First-principles data

With RPBE ΔSCF on r2SCAN+rVV10 geometries, we obtain for a surface Au atom (bonded to 9 Au, and to C of the adsorbate; 0.2 Å above the adsorbate-free surface's top heavy atom) beside the adsorbed product of the step AlMe3 → AlMe2* + Me* on bare Au(111) surface (at a coverage of 0.86/nm²) (remark: its lab check passed, but had no case like this; the real surface's full reconstruction is left out; the product may have lower forms) an EB(Au 4f7/2) (EF = 0, calibrated to one experimental line) of 83.92 eV and an Au 4f7/2 binding energy shift relative to the substrate peak of -0.02 eV.